Calculated properties

Calculations on Ca$_{3}$MgPAsI$_{2}$ (Pm) with r2SCAN meta-GGA yield a lowest optical phonon frequency at Γ (imaginary shown as negative) of 53.02 cm^-1, a mean clamped-ion dielectric constant of 5.555 and a mean long-wavelength refractive index of 2.357.
Calculations on ZrNiCuIn (F-43m) with DFT (PBEsol) yield a lowest optical phonon frequency at Γ (imaginary shown as negative) of 124.4 cm^-1.
Calculations on TlIn$_{3}$H$_{4}$O$_{4}$ (P1) with HSE06+D3(BJ) yield a lowest optical phonon frequency at Γ (imaginary shown as negative) of 38.04 cm^-1.
Calculations on Sr3Ag2Cd2P4 (P-3m1) with HSE06 hybrid DFT yield a lowest optical phonon frequency at Γ (imaginary shown as negative) of 48.35 cm^-1.